First-principles data

At the PBE level, the (11$\bar{2}$0) surface plane of trigonal Mg$_{2}$PCl (space group P3m1) (11.9 Å film) shows an E$_{surf}$ of 0.57 J/m^2.

At the PBEsol level, the (10$\bar{1}$0) surface plane of wurtzite ZnS (space group P6$_{3}$mc) (16.4 Å film) shows an ionization potential (IP) of 5.97 eV. As measured, ZnS (phase not stated) has an ionisation energy of 7.5 eV.